compound	system	method	remark	initial-state O 1s binding-energy shift (relative to its element's mean in the defect-free film) [eV]	initial-state O 1s binding-energy shift (relative to the same atom without the defect) [eV]
a-InGaZnO (In:Ga:Zn = 2:3:1)	O atom (bonded to 2 In, 1 Ga and 1 Zn; to 2 In and 2 Ga without the defect; 1.54 Å from the defect) at an O vacancy (charge +2; the missing O was bonded to 2 In and 2 Zn; nearest metals In at 1.8 Å, Zn at 2.0 Å, Zn at 2.3 Å, In at 3.0 Å and Ga at 3.3 Å)	r2SCAN	not checked against measurements; a learned potential made the glass; without the cell's charged background, about 0.2 eV higher per unit of positive charge; with the core hole its sign may differ	0.12	0.16
amorphous In-Ga oxide (In:Ga = 1:2)	O atom (bonded to 1 In and 2 Ga; 3.55 Å from the defect) at interstitial H (charge -1; as H on metal; nearest metals Ga at 1.5 Å, In at 2.7 Å, Ga at 2.8 Å, Ga at 3.5 Å and Ga at 3.6 Å)	r2SCAN	not checked against measurements; a learned potential made the glass; usually not the lowest form at this charge; includes a lasting rearrangement of the glass; without the cell's charged background, about 0.2 eV higher per unit of positive charge; with the core hole its sign may differ	0.04	-0.08
amorphous oxide of In and Zn in the atomic ratio 2:1	O atom (bonded to 3 In and 1 Zn; 3.08 Å from the defect) at interstitial H (charge -1; as a hydroxyl; nearest metals Zn at 2.4 Å, Zn at 2.7 Å, Zn at 2.7 Å, In at 2.8 Å and In at 2.9 Å)	r2SCAN	not checked against measurements; a learned potential made the glass; it may ionize in a larger cell; metals trap two of the electrons, and in HSE06 such forms are almost never as stable as charge +1; includes a lasting rearrangement of the glass; without the cell's charged background, about 0.2 eV higher per unit of positive charge; with the core hole its sign may differ	0.15	-0.04
a-InGaZnO (In:Ga:Zn = 2:1:1)	O atom (bonded to 2 In, 1 Ga and 1 Zn; to 2 In and 1 Ga without the defect; 2.52 Å from the defect) at an O vacancy with one H 2.1 Å away (charge -1; as H on metal; the missing O was bonded to 2 Ga and 1 Zn; the metals nearest to the vacant site are Ga at 1.6 Å, Zn at 1.9 Å, Ga at 1.9 Å, Ga at 2.7 Å and Zn at 3.4 Å)	r2SCAN	not checked against measurements; a learned potential made the glass; it may ionize in a larger cell; metals trap two of the electrons, and in HSE06 such forms are almost never as stable as charge +1; without the cell's charged background, about 0.2 eV higher per unit of positive charge; with the core hole its sign may differ	-0.45	0.18
amorphous oxide of Ga and Zn in the atomic ratio 5:1	O atom (bonded to 3 Ga; 2.47 Å from the defect) at an O vacancy (charge +2; the missing O was bonded to 3 Ga; nearest metals Ga at 2.3 Å, Ga at 2.3 Å, Ga at 2.9 Å, Ga at 3.0 Å and Zn at 3.3 Å)	r2SCAN	not checked against measurements; a learned potential made the glass; includes a lasting rearrangement of the glass; without the cell's charged background, about 0.2 eV higher per unit of positive charge; with the core hole its sign may differ	1.21	0.62
amorphous oxide of Ga and Zn in the atomic ratio 1:2	O atom (bonded to 1 Ga and 3 Zn; 3.81 Å from the defect) at an O vacancy holding one H (charge +1; as H on metal; the missing O was bonded to 1 Ga and 3 Zn; nearest metals Zn at 1.7 Å, Zn at 2.3 Å, Zn at 2.5 Å, Zn at 2.6 Å and Ga at 3.3 Å)	r2SCAN	not checked against measurements; a learned potential made the glass; includes a lasting rearrangement of the glass; without the cell's charged background, about 0.2 eV higher per unit of positive charge; with the core hole its sign may differ	0.54	0.27
amorphous oxide of In and Ga in the atomic ratio 3:1	O atom (bonded to 3 In; to 4 In without the defect; 1.56 Å from the defect) at interstitial H (charge -1; as a hydroxyl; nearest metals In at 2.5 Å, In at 2.5 Å, In at 2.6 Å, In at 2.8 Å and In at 3.2 Å)	r2SCAN	not checked against measurements; a learned potential made the glass; metals trap two of the electrons, and in HSE06 such forms are almost never as stable as charge +1; includes a lasting rearrangement of the glass; without the cell's charged background, about 0.2 eV higher per unit of positive charge; with the core hole its sign may differ	-0.56	-0.48
a-InGaZnO (In:Ga:Zn = 10:1:1)	O atom (bonded to 3 In and 1 Ga; 2.72 Å from the defect) at an O vacancy holding one H (charge +1; as H on metal; the missing O was bonded to 3 In and 1 Ga; nearest metals Ga at 1.8 Å, In at 2.2 Å, In at 2.5 Å, In at 2.8 Å and In at 3.6 Å)	r2SCAN	not checked against measurements; a learned potential made the glass; the structure isn't a minimum in HSE06; without the cell's charged background, about 0.2 eV higher per unit of positive charge; with the core hole its sign may differ	0.10	0.04
amorphous oxide of In and Ga in the atomic ratio 2:1	O atom (bonded to 4 In; 3.20 Å from the defect) at interstitial H (charge -1; as a hydroxyl; nearest metals In at 2.5 Å, In at 2.7 Å, In at 2.7 Å, In at 2.7 Å and In at 2.8 Å)	r2SCAN	not checked against measurements; a learned potential made the glass; metals trap two of the electrons, and in HSE06 such forms are almost never as stable as charge +1; includes a lasting rearrangement of the glass; without the cell's charged background, about 0.2 eV higher per unit of positive charge; with the core hole its sign may differ	-0.15	0.14
amorphous In-Ga oxide (In:Ga = 1:1)	O atom (bonded to 1 In and 2 Ga; 3.82 Å from the defect) at an O vacancy (charge +2; the missing O was bonded to 1 In and 2 Ga; nearest metals Ga at 1.8 Å, In at 1.9 Å, Ga at 2.9 Å, Ga at 3.2 Å and In at 3.7 Å)	r2SCAN	not checked against measurements; a learned potential made the glass; without the cell's charged background, about 0.2 eV higher per unit of positive charge; with the core hole its sign may differ	0.09	-0.21
amorphous oxide of Ga and Zn in the atomic ratio 1:1	O atom (bonded to 2 Ga and 1 Zn; 2.73 Å from the defect) at an O vacancy (charge 0; the missing O was bonded to 2 Ga and 1 Zn; nearest metals Ga at 1.4 Å, Zn at 1.9 Å, Ga at 2.0 Å, Ga at 3.3 Å and Ga at 3.4 Å)	r2SCAN	not checked against measurements; a learned potential made the glass; with the core hole its sign may differ	-0.47	-0.26
a-InGaZnO (In:Ga:Zn = 2:1:3)	O atom (bonded to 4 Zn; 2.88 Å from the defect) at an O vacancy holding one H (charge +1; as H on metal; the missing O was bonded to 1 In, 1 Ga and 2 Zn; nearest metals Zn at 1.8 Å, Zn at 1.9 Å, In at 2.2 Å, Ga at 2.3 Å and Zn at 3.4 Å)	r2SCAN	not checked against measurements; a learned potential made the glass; without the cell's charged background, about 0.2 eV higher per unit of positive charge; with the core hole its sign may differ	0.05	0.26
a-InGaZnO (In:Ga:Zn = 3:2:1)	O atom (bonded to 1 In and 3 Zn; 3.98 Å from the defect) at interstitial H (charge +1; as a hydroxyl; nearest metals In at 2.6 Å, In at 2.6 Å, Ga at 2.6 Å, Ga at 2.7 Å and In at 3.0 Å)	r2SCAN	not checked against measurements; a learned potential made the glass; without the cell's charged background, about 0.2 eV higher per unit of positive charge; with the core hole its sign may differ	0.23	0.07
a-InGaZnO (In:Ga:Zn = 1:4:1)	O atom (bonded to 2 Ga and 1 Zn; 3.94 Å from the defect) at an O vacancy (charge +2; the missing O was bonded to 1 In and 2 Ga; nearest metals Ga at 2.1 Å, In at 2.1 Å, Ga at 2.6 Å, Ga at 3.0 Å and In at 3.5 Å)	r2SCAN	not checked against measurements; a learned potential made the glass; without the cell's charged background, about 0.2 eV higher per unit of positive charge; with the core hole its sign may differ	-0.06	-0.10
a-InGaZnO (In:Ga:Zn = 5:1:3)	O atom (bonded to 1 In and 2 Zn; 1.89 Å from the defect) at an O vacancy holding two H (charge +2; as one H on metal and a hydroxyl; the missing O was bonded to 2 In, 1 Ga and 1 Zn; nearest metals In at 2.2 Å, Zn at 2.2 Å, In at 2.3 Å, Ga at 2.3 Å and In at 3.4 Å)	r2SCAN	not checked against measurements; a learned potential made the glass; without the cell's charged background, about 0.2 eV higher per unit of positive charge; with the core hole its sign may differ	-0.30	0.13
amorphous In-Zn oxide (In:Zn = 1:1)	O atom (bonded to 1 In and 3 Zn; 3.93 Å from the defect) at interstitial H (charge -1; as a hydroxyl; nearest metals Zn at 2.5 Å, Zn at 2.5 Å, In at 2.6 Å, In at 2.9 Å and In at 3.1 Å)	r2SCAN	not checked against measurements; a learned potential made the glass; it may ionize in a larger cell; metals trap two of the electrons, and in HSE06 such forms are almost never as stable as charge +1; includes a lasting rearrangement of the glass; without the cell's charged background, about 0.2 eV higher per unit of positive charge; with the core hole its sign may differ	-0.11	-0.02